Computed values

According to r2SCAN meta-GGA, an O atom (bonded to 1 In and 2 Ga at 1.81 to 2.07 Å) in a-InGaZnO4 at a low density of 4.75 g/cm³ (no defects, quench #4) (remark: such values missed their lab check; a learned potential made the glass) has a ¹⁷O quadrupole coupling constant (C_Q) of 6.03 MHz and an asymmetry parameter η of the electric field gradient tensor of 0.05.

At the rev-vdW-DF2 level, the surface step CH3CH(CH3)NC(CH3)(O)NCH(CH3)CH3* + O* → CH3CH(CH3)NC(CH3)(O)NC(CH3)CH3* + OH* on the (0001) face of cobalt (remark: this method missed its lab check) shows a barrier height from the separately adsorbed reactants of 1.35 eV.

According to r²SCAN+rVV10//rev-vdW-DF2, the reaction cyclo[CH(SiI)CHCHCHCH]* → (Cp)* + SiI* on Sc/Si-terminated ScSi(010) (axes c < a < b) (remark: not checked against measurements; the program warned about an electronic state) has an energy change of the surface reaction, each species adsorbed on its own of -2.18 eV.

At the ωB97M-V//PBE0-D3(BJ) level, the gas-phase reaction SeH(OtBu) → SeH + OtBu (remark: not checked against measurements) shows a bond dissociation energy at 298 K (as an enthalpy) of 212.5 kJ/mol, a ΔG_rxn at 298 K and 1 bar of 168 kJ/mol, a ΔG_rxn at 500 K and 1 bar of 137 kJ/mol and a ΔG_rxn at 700 K and 1 bar of 106 kJ/mol.

According to ωB97M-V//PBE0-D3(BJ), the gas-phase reaction SeH(NH2) → Se + NH3 (remark: not checked against measurements; the products need a change of spin) has a one-step enthalpy of the transition state relative to the reactants at 298 K of 157.7 kJ/mol, a Gibbs free energy of activation at 298 K and 1 bar (one step) of 158 kJ/mol, a Gibbs free energy of activation at 500 K and 1 bar (one step) of 158 kJ/mol and a Gibbs free energy of activation at 700 K and 1 bar (one step) of 159 kJ/mol.

According to r2SCAN meta-GGA, an In atom (bonded to 5 O; 3.98 Å from the defect) at an O vacancy holding one H (charge -1; as H on metal; the missing O was bonded to 3 In and 1 Ga; nearest metals Ga at 1.7 Å, In at 1.8 Å, In at 2.5 Å, Ga at 3.6 Å and Ga at 3.7 Å) in a-InGaO (In:Ga = 1:1) (remark: such values missed their lab check, which had only other elements; a learned potential made the glass; metals trap two of the electrons, and in HSE06 such forms are almost never as stable as charge +1) has a ¹¹⁵In NQCC (C_Q) of -376 MHz and an asymmetry parameter η of the electric field gradient tensor of 0.68.

At the rev-vdW-DF2//r²SCAN+rVV10 level, the reaction O-[C4H12NSi]* + Zr(NMe2)4 → O-Zr(NMe2)3* + [C4H12NSi]NMe2 (Zr(NMe2)4 = tetrakis(dimethylamido)zirconium) at a full inhibitor layer of bis(dimethylamino)dimethylsilane (bound by SiMe2(NMe2)2 + H* → SiC4H12N* + C2H7N; 2.1 per nm²) on amorphous SiO2 with 4.1 OH per nm² (1.45 nm² cell) (remark: not checked against measurements; an unconfirmed saddle; one patch of a glass that a learned potential made; the slab has a lower form) shows an E_TS − E(separated reactants) of 1.45 eV and an energy barrier with respect to the adsorbed state of 2.09 eV.

At the PBEsol on r²SCAN+rVV10 geometries level, a freestanding polar orthorhombic (Pmn2_1) HfO2 (110) slab with 5 cation layers (Miller indices referred to a 3.4 × 5.1 × 3.8 Å cell, 2 H2O adsorbed per 47 Å² surface cell on each side) (remark: the same calculation in r2SCAN+rVV10 missed its lab check) shows a γ_surf (mean of both faces, relative to the crystal and free H2O at 0 K) of 0.32 J m⁻² and a ΔE per adsorbed H2O with respect to the clean film (negative when adsorption is favored) of -1.480 eV.

According to HISS, an N vacancy near the interface of pseudomorphic Al0.25Ga0.75N on GaN(0001) (4.1 Å into the Al0.25Ga0.75N from interface 2, the N face, (000-1), of GaN against Al0.25Ga0.75N, at a site bonded to 1 Al + 3 Ga) (remark: one site in one model; the same calculation in HSE06 missed its lab check) has a thermodynamic charge transition level ε(+3/+1) referenced to the GaN valence band maximum of 0.84 eV, a thermodynamic charge transition level ε(+1/0) referenced to the GaN valence band maximum of 3.58 eV and a thermodynamic charge transition level ε(0/-1) referenced to the GaN valence band maximum of 3.77 eV.

According to PBEsol ΔSCF on HSE06 geometries, an O atom (bonded to 2 Zr at 2.04 to 2.08 Å and 1 Hf at 2.15 Å; 1.9 Å into the orthorhombic Hf0.5Zr0.5O2 from the interface) in a stack of (100)-oriented orthorhombic Hf0.5Zr0.5O2 on amorphous SiO2 (remark: atoms' shifts narrowly missed their lab check; one small model of the interface; the alloy is an ordered stand-in) has an O 1s core-level shift relative to the mean binding energy inside orthorhombic Hf0.5Zr0.5O2 of -0.17 eV, an initial-state part of the O 1s shift (relative to the mean line inside the orthorhombic Hf0.5Zr0.5O2) of -0.21 eV and a final-state (screening) part of the O 1s shift (relative to the mean line inside the orthorhombic Hf0.5Zr0.5O2) of 0.04 eV.

According to DFT (PBEsol), Pca21-phase HfO2 with Zr on 25% of cation sites, the Zr dopants taking adjacent cation planes normal to the polar phase's c axis in succession (Hf24Zr8O64 simulation cell under stress-free conditions, homogeneous 180° switching through the Pbcm structure with oxygen crossing the metal-atom planes) (remark: not checked against measurements) has an activation barrier for ferroelectric switching of 161.6 meV per formula unit, a ΔE between final and initial polarization states, E_final − E_initial, with dopants kept on their original sites of 0.0 meV per formula unit and a spontaneous polarization P_s (half the switched charge along c) of 67.4 μC/cm2.

According to rev-vdW-DF2, substitutional Si at a lattice site 0.7 Å below the stepped Ir(211) surface has a vertical position of Si above the clean surface's outermost atoms of -0.79 Å, a Δr(Si) relative to the lattice site of 0.12 Å, a distance between Si and the closest Ir atom of 2.56 Å, an atoms-in-molecules (AIM) charge of silicon of 0.91 e and a largest atomic displacement in the host lattice of 0.18 Å.

According to RPBE on rescaled rev-vdW-DF2 geometries, H_ad on Al3Ta(110) (Al termination) (1.4 H atoms per nm², energetically preferred site) (remark: the same calculation in rev-vdW-DF2 missed its lab check on pure metals) has a hydrogen adsorption energy E_ads referenced to gas-phase 1/2 H2 (negative values are exothermic) of 0.15 eV.

At the HSE06 (relaxed in HSE06) level, interstitial hydrogen in amorphous indium gallium zinc oxide (In:Ga:Zn = 1:2:1) (mean value over the sites) (remark: a learned potential made the glass; not checked against measurements; leaves out levels buried in the valence band, so may be too shallow; some of its traps are shallow in r2SCAN, and may ionise in a larger cell) shows a filled Kohn-Sham defect level relative to the conduction band minimum (charge -1, as a hydroxyl beside two trapped electrons) of -1.23 eV.

At the r2SCAN meta-GGA level, a Ga atom (bonded to 4 O; 3.88 Å from the defect) at an O vacancy holding one H (charge -1; as H on metal; the missing O was bonded to 1 In and 2 Ga; nearest metals Ga at 1.9 Å, In at 2.0 Å, Ga at 2.4 Å, Ga at 3.4 Å and Ga at 3.6 Å) in a-InGaO (In:Ga = 1:5) (remark: not checked against measurements; a learned potential made the glass; metals trap two of the electrons, and in HSE06 such forms are almost never as stable as charge +1; without the cell's charged background, about 0.2 eV higher per unit of positive charge; with the core hole its sign may differ) shows an initial-state Ga 1s binding energy relative to the average for gallium in the defect-free film of 0.11 eV and an initial-state Ga 1s core-level binding energy shift relative to the same atom in the defect-free structure of -0.12 eV.

According to HSE06-D3(BJ)//r²SCAN+rVV10, the reaction Mg* + 2 Cl* + HNMe2(g) → Mg vacancy + MgCl(NMe2)(g) + HCl(g) at a top Mg atom (originally bonded to 5 Cl) on MgCl2(10-14) surface (1.56 nm² surface cell) (remark: r2SCAN+rVV10 missed its lab check on which materials etch) has an overall energy of reaction per atom etched of 5.10 eV.